Simulation summary

Zn3SbI3 (Pm, No. 6) was studied in r2SCAN+rVV10, where its Zn–Sb nearest-neighbor distance equals 2.54 Å and its Zn–I nearest-neighbor distance equals 2.62 Å.

Within r2SCAN+rVV10, CrNiSe2 (P21/c, No. 14) is found to have a Ni–Se nearest-neighbor distance of 2.32 Å and a Cr–Se nearest-neighbor distance of 2.50 Å.

Within DFT (r2SCAN), Zn2NiMgLa (Imm2, No. 44) is found to have a Ni–Zn nearest-neighbor distance of 2.49 Å, a Mg–Ni nearest-neighbor distance of 2.65 Å and a La–Ni nearest-neighbor distance of 3.03 Å.

Within DFT (r2SCAN), NbCa2N3 (C2/c, No. 15) is found to have a Nb–N nearest-neighbor distance of 1.85 Å and a Ca–N nearest-neighbor distance of 2.38 Å.

Ra2MgCl6 (P21/c) was studied in r2SCAN+rVV10, where its Mg–Cl nearest-neighbor distance equals 2.46 Å and its Ra–Cl nearest-neighbor distance equals 3.22 Å.

Mg6PdAg3 (P21/m) was studied in DFT (r2SCAN), where its Mg–Pd nearest-neighbor distance equals 2.70 Å, its Mg–Ag nearest-neighbor distance equals 2.76 Å and its dNN(Mg–Mg) equals 2.91 Å.

CoMn (Pm-3m, No. 221) was studied in DFT (r2SCAN), where its Mn–Co nearest-neighbor distance equals 2.46 Å.

Within r2SCAN+U, PtCoY2O6 (P21/c, No. 14) is found to have a Pt–O nearest-neighbor distance of 2.02 Å, a Co–O nearest-neighbor distance of 2.05 Å and an Y–O nearest-neighbor distance of 2.24 Å.

Within r2SCAN+rVV10, YLaTe2 (R-3m, No. 166) is found to have an Y–Te nearest-neighbor distance of 3.08 Å and a La–Te nearest-neighbor distance of 3.23 Å.

Np3Tl4LiTe8 (R-3m, No. 166) was studied in r2SCAN+rVV10, where its Np–Te nearest-neighbor distance equals 3.09 Å, its Li–Te nearest-neighbor distance equals 3.10 Å and its Tl–Te nearest-neighbor distance equals 3.40 Å.

Within DFT (r2SCAN), KGdW2O8 (C2/c) is found to have a W–O nearest-neighbor distance of 1.78 Å, a Gd–O nearest-neighbor distance of 2.31 Å and a K–O nearest-neighbor distance of 2.82 Å.

Al2Ir2NiCoTi2 (P-4m2, No. 115) was studied in DFT (r2SCAN), where its Ti–Co nearest-neighbor distance equals 2.59 Å, its Ti–Ir nearest-neighbor distance equals 2.59 Å, its Co–Al nearest-neighbor distance equals 2.60 Å, its Ir–Al nearest-neighbor distance equals 2.60 Å and its Ni–Al nearest-neighbor distance equals 2.60 Å.

Within DFT (r2SCAN), Ag3Pd2Sc3 (P-62m, No. 189) is found to have a Sc–Pd nearest-neighbor distance of 2.74 Å and a dNN(Ag–Ag) of 2.86 Å.

Within DFT (r2SCAN), PdY4C2 (Cmcm, No. 63) is found to have an Y–C nearest-neighbor distance of 2.47 Å and an Y–Pd nearest-neighbor distance of 2.84 Å.

Within r2SCAN+rVV10, Bi4In15Sb (P4/mmm, No. 123) is found to have an In–Bi nearest-neighbor distance of 3.29 Å, a dNN(In–In) of 3.29 Å and an In–Sb nearest-neighbor distance of 3.29 Å.

Sn6SbTe3S2 (C2/m) was studied in r2SCAN+rVV10, where its Sn–S nearest-neighbor distance equals 2.87 Å, its Sn–Sb nearest-neighbor distance equals 3.02 Å and its Sn–Te nearest-neighbor distance equals 3.08 Å.